Simulation summary

MgS2TeZn2 (Imm2), -2.4% uniaxial strain along [100], other dimensions held by PBEsol → energy relative to the unstrained cell 4.605 meV/atom, uniaxial stress, positive in tension -2.564 GPa